C$_2$H$_4$ on Rh(111) by rev-vdW-DF2 -> d$_{min}$(C–Rh), adsorbate C to surface Rh 2.17 Å, d(C–H) in the adsorbate 1.09 Å, C-C bond length of the adsorbed species 1.41 Å